Computed values

Formula & Case & Theory & Remark & NQCC C_Q for ¹⁷O [MHz] \\
\hline
InGaZnO$_4$ in the amorphous state & O atom (bonded to 1 In and 3 Zn; 2.48 Å from the defect) at an O vacancy (charge +2; the missing O was bonded to 1 In and 3 Zn; nearest metals Zn at 2.0 Å, In at 2.2 Å, Zn at 2.4 Å, Zn at 2.7 Å and Zn at 3.3 Å) & HSE06 on r2SCAN geometries & such values missed their lab check; a learned potential made the glass; includes a lasting rearrangement of the glass & -2.61 \\